DFT results

* AlSb3Se6 (space group P21/m): r²SCAN+rVV10 mean Bader effective charge QB of Al 2.15 e, mean Bader effective charge QB of Sb 1.00 e, mean Bader effective charge QB of Se -0.86 e
* Hf3ZrGe2 (space group Fmm2): r²SCAN mean Bader effective charge QB of Hf 0.73 e, mean Bader effective charge QB of Zr 0.99 e, mean Bader effective charge QB of Ge -1.60 e
* La12Sn5S28 (space group P1): r²SCAN+rVV10 mean Bader effective charge QB of La 1.95 e, mean Bader effective charge QB of Sn 1.60 e, mean Bader effective charge QB of S -1.12 e
* Au5InTe (space group P4/mmm): r²SCAN mean Bader effective charge QB of Au -0.23 e, mean Bader effective charge QB of In 0.98 e, mean Bader effective charge QB of Te 0.17 e
* Hf2ZrNi2Rh2As4 (space group Pm): r²SCAN mean Bader effective charge QB of Hf 1.72 e, mean Bader effective charge QB of Zr 1.64 e, mean Bader effective charge QB of Ni -0.22 e, mean Bader effective charge QB of Rh -0.67 e, mean Bader effective charge QB of As -0.82 e
* BaMg2(BO3)2 (space group P-1): r²SCAN mean Bader effective charge QB of Ba 1.66 e, mean Bader effective charge QB of Mg 1.75 e, mean Bader effective charge QB of B 2.41 e, mean Bader effective charge QB of O -1.66 e
* K3Sm(BO3)2 (space group Pnma): r²SCAN mean Bader effective charge QB of K 0.85 e, mean Bader effective charge QB of Sm 2.24 e, mean Bader effective charge QB of B 2.38 e, mean Bader effective charge QB of O -1.59 e
* Y6SiP2Se3 (space group C2/m): r²SCAN mean Bader effective charge QB of Y 1.78 e, mean Bader effective charge QB of Si -2.14 e, mean Bader effective charge QB of P -2.02 e, mean Bader effective charge QB of Se -1.50 e